r²SCAN+rVV10 predicts that a (110) slab of half-Heusler FeZrTe has a semilocal ionisation potential IP = E$_{vac}$ − E$_V$ of 3.69 eV and an electron affinity E$_{ea}$ calculated with a semilocal XC functional of 2.33 eV.
r²SCAN+rVV10 predicts that the (001) surface of Li2(NH3)2Te (space group C2/m) (atoms: as cut) has a semilocal ionisation potential IP = E$_{vac}$ − E$_V$ of 2.95 eV and an electron affinity E$_{ea}$ calculated with a semilocal XC functional of 0.32 eV.
r²SCAN+rVV10 gives a (001) slab of Ba$_2$MgO$_3$ (barium magnesium oxide) (space group #15) a semilocal ionisation potential IP = E$_{vac}$ − E$_V$ of 4.76 eV and an electron affinity E$_{ea}$ calculated with a semilocal XC functional of 0.71 eV.
r²SCAN+rVV10 predicts that a (010) slab of LiCd$_2$InSe$_2$S$_2$ (space group #26) has a semilocal ionisation potential IP = E$_{vac}$ − E$_V$ of 5.89 eV and an electron affinity E$_{ea}$ calculated with a semilocal XC functional of 4.46 eV.
r²SCAN+rVV10 gives a (0001) slab of PtSb$_2$(PO$_4$)$_2$(P$_2$O$_7$)$_2$ (space group #148) a semilocal ionisation potential IP = E$_{vac}$ − E$_V$ of 10.28 eV and an electron affinity E$_{ea}$ calculated with a semilocal XC functional of 8.93 eV.
r2SCAN predicts that the (001) surface of Ra2Ba2O(O2)3 (space group Pmma) has a semilocal ionisation potential IP = E$_{vac}$ − E$_V$ of 3.00 eV and an electron affinity E$_{ea}$ calculated with a semilocal XC functional of 0.68 eV.
r²SCAN+rVV10 predicts that a (001) slab of BaHfN$_2$ (barium hafnium nitride) (space group #129) has a semilocal ionisation potential IP = E$_{vac}$ − E$_V$ of 2.14 eV and an electron affinity E$_{ea}$ calculated with a semilocal XC functional of 0.52 eV.
r²SCAN+rVV10 gives a (100) slab of In$_2$(O$_2$)F$_4$ (space group #12) a semilocal ionisation potential IP = E$_{vac}$ − E$_V$ of 7.61 eV and an electron affinity E$_{ea}$ calculated with a semilocal XC functional of 5.28 eV.
r2SCAN gives a (101) slab of K$_3$LuH$_6$ (potassium lutetium hydride) (space group #14) (remark: about 1.2 eV more on a face of like energy) a semilocal ionisation potential IP = E$_{vac}$ − E$_V$ of 4.44 eV and an electron affinity E$_{ea}$ calculated with a semilocal XC functional of 0.91 eV.
r²SCAN+rVV10 gives a (0001) slab of LiTlBa$_2$Mg$_4$Cr$_2$O$_8$(PO$_4$)$_4$ (space group #146) a semilocal ionisation potential IP = E$_{vac}$ − E$_V$ of 9.20 eV and an electron affinity E$_{ea}$ calculated with a semilocal XC functional of 6.31 eV.
r²SCAN+rVV10 gives the (010) surface of Ac2GaN3 (space group C2/c) (remark: about 1.3 eV more on a face of like energy) a semilocal ionisation potential IP = E$_{vac}$ − E$_V$ of 2.28 eV and an electron affinity E$_{ea}$ calculated with a semilocal XC functional of 0.18 eV.
r²SCAN+rVV10 gives a (010) slab of LaBO$_3$ (lanthanum borate) (space group #15) a semilocal ionisation potential IP = E$_{vac}$ − E$_V$ of 6.36 eV and an electron affinity E$_{ea}$ calculated with a semilocal XC functional of 1.06 eV.
r2SCAN gives a (130) slab of CaTi2O4-type magnesium aluminum oxide (against: GaN) a semilocal ionisation potential IP = E$_{vac}$ − E$_V$ of 5.85 eV and an electron affinity E$_{ea}$ calculated with a semilocal XC functional of -0.37 eV.
r²SCAN+rVV10 gives a (01-11) slab of MgZn$_2$As$_2$ (magnesium zinc arsenide) (space group #164) (against: TiO2) a semilocal ionisation potential IP = E$_{vac}$ − E$_V$ of 4.15 eV and an electron affinity E$_{ea}$ calculated with a semilocal XC functional of 3.67 eV.
r²SCAN+rVV10 gives a (001) slab of WMoO$_6$ (tungsten molybdenum oxide) (space group #11) a semilocal ionisation potential IP = E$_{vac}$ − E$_V$ of 8.91 eV and an electron affinity E$_{ea}$ calculated with a semilocal XC functional of 6.95 eV.
r²SCAN+rVV10 predicts that a (0001) slab of HgSCl (space group #164) (remark: about 1.8 eV less on a face of like energy; the crystal distorts in a learned potential) has a semilocal ionisation potential IP = E$_{vac}$ − E$_V$ of 7.80 eV and an electron affinity E$_{ea}$ calculated with a semilocal XC functional of 7.00 eV.
r²SCAN+rVV10 gives the (001) surface of LiZn8InSe7S3 (space group P2/m) a semilocal ionisation potential IP = E$_{vac}$ − E$_V$ of 6.53 eV and an electron affinity E$_{ea}$ calculated with a semilocal XC functional of 4.69 eV.
r²SCAN+rVV10 gives a (0001) slab of MoB$_6$O$_{12}$ (space group #148) a semilocal ionisation potential IP = E$_{vac}$ − E$_V$ of 8.14 eV and an electron affinity E$_{ea}$ calculated with a semilocal XC functional of 5.05 eV.
r²SCAN+rVV10 predicts that a (001) slab of Sr$_4$Sm$_4$Ga$_3$AlO$_{16}$ (space group #2) (against: CdTe) (remark: 4f levels left out) has a semilocal ionisation potential IP = E$_{vac}$ − E$_V$ of 4.66 eV and an electron affinity E$_{ea}$ calculated with a semilocal XC functional of 0.17 eV.
r²SCAN+rVV10 predicts that a (10-1) slab of Rb$_2$CaHfO$_4$ (rubidium calcium hafnium oxide) (space group #13) has a semilocal ionisation potential IP = E$_{vac}$ − E$_V$ of 3.95 eV and an electron affinity E$_{ea}$ calculated with a semilocal XC functional of -0.22 eV.
r²SCAN+rVV10 predicts that the (10-2) surface of Tl4Al2SiTe2S5 (space group P-1) has a semilocal ionisation potential IP = E$_{vac}$ − E$_V$ of 4.41 eV and an electron affinity E$_{ea}$ calculated with a semilocal XC functional of 3.44 eV.
r2SCAN predicts that a (110) slab of La$_2$AlO$_3$N (space group #107) has a semilocal ionisation potential IP = E$_{vac}$ − E$_V$ of 4.77 eV and an electron affinity E$_{ea}$ calculated with a semilocal XC functional of 3.16 eV.
r2SCAN predicts that the (001) surface of rock-salt MgS (space group Fm-3m) (atoms: as cut) has a semilocal ionisation potential IP = E$_{vac}$ − E$_V$ of 4.90 eV and an electron affinity E$_{ea}$ calculated with a semilocal XC functional of 1.44 eV.
r²SCAN+rVV10 predicts that a (001) slab of Ga$_6$SnO$_{10}$F$_2$ (space group #12) has a semilocal ionisation potential IP = E$_{vac}$ − E$_V$ of 10.29 eV and an electron affinity E$_{ea}$ calculated with a semilocal XC functional of 7.52 eV.
r²SCAN+rVV10 predicts that a (110) slab of KB$_5$C (space group #99) (remark: a learned potential puts a cut that couldn't be used 0.43 J/m² lower) has a semilocal ionisation potential IP = E$_{vac}$ − E$_V$ of 3.61 eV and an electron affinity E$_{ea}$ calculated with a semilocal XC functional of 2.55 eV.
r²SCAN+rVV10 gives a (100) slab of Li$_2$BeGeSe$_4$ (space group #82) (against: water) (remark: a learned potential puts a cut that couldn't be used 0.05 J/m² lower) a semilocal ionisation potential IP = E$_{vac}$ − E$_V$ of 6.44 eV and an electron affinity E$_{ea}$ calculated with a semilocal XC functional of 4.18 eV.
r²SCAN+rVV10 predicts that the (01-12) surface of HgOS (space group R-3m) (remark: a learned potential puts a cut that couldn't be used 0.06 J/m² lower; the crystal distorts in a learned potential) has a semilocal ionisation potential IP = E$_{vac}$ − E$_V$ of 6.78 eV and an electron affinity E$_{ea}$ calculated with a semilocal XC functional of 4.89 eV.
r²SCAN+rVV10 predicts that a (010) slab of CsNaSe$_2$ (cesium sodium selenide) (space group #26) has a semilocal ionisation potential IP = E$_{vac}$ − E$_V$ of 2.74 eV and an electron affinity E$_{ea}$ calculated with a semilocal XC functional of 1.32 eV.
r²SCAN+rVV10 gives a (110) slab of Cs$_6$Tl$_2$YTe$_4$F$_{23}$ (space group #10) (remark: from the mean of two faces 0.3 eV apart; a learned potential puts a cut that couldn't be used 0.14 J/m² lower; the crystal distorts in a learned potential) a semilocal ionisation potential IP = E$_{vac}$ − E$_V$ of 4.48 eV and an electron affinity E$_{ea}$ calculated with a semilocal XC functional of 2.15 eV.
r²SCAN+rVV10 predicts that a (112) slab of LiZnGaAs$_2$ (lithium zinc gallium arsenide) (space group #115) (against: TiO2) (remark: about 0.5 eV less on a face of like energy) has a semilocal ionisation potential IP = E$_{vac}$ − E$_V$ of 4.30 eV and an electron affinity E$_{ea}$ calculated with a semilocal XC functional of 3.62 eV.
r²SCAN+rVV10 gives a (0001) slab of Zn$_3$TiGe$_2$O$_9$ (space group #147) (remark: from the mean of two faces 0.4 eV apart) a semilocal ionisation potential IP = E$_{vac}$ − E$_V$ of 6.74 eV and an electron affinity E$_{ea}$ calculated with a semilocal XC functional of 3.63 eV.
r²SCAN+rVV10 predicts that the (0001) surface of CsYO2 (space group P63/mmc) has a semilocal ionisation potential IP = E$_{vac}$ − E$_V$ of 2.04 eV and an electron affinity E$_{ea}$ calculated with a semilocal XC functional of -1.28 eV.